GGA-PBEsol predicts that NaInO2 (sodium indate) [R-3m] (uniaxial strain ε = -2.25% along [0001]) has an elastic constant C33 of 150.6 GPa, an elastic constant C44 of 51.73 GPa, an energy relative to the unstrained cell of 2.881 meV/atom, a uniaxial stress, positive in tension of -3.020 GPa, a Poisson's ratio (Hill average) of 0.254 and a longitudinal speed of sound in a polycrystal of 5.739 km/s.
LDA gives CuScO2 [R-3m] (on the lattice of CuGaO2) an elastic constant C33 of 610.7 GPa, an elastic constant C44 of 1.14 GPa and a Poisson's ratio (Hill average) of 0.433.